First-principles data

Se2Br in C2/m
functional: r²SCAN with spin–orbit coupling
r2SCAN band gap with spin-orbit coupling: 0.74 eV

tetragonal CdBeTe$_{2}$ in P-4m2
functional: r²SCAN with spin–orbit coupling
r2SCAN band gap with spin-orbit coupling: 1.66 eV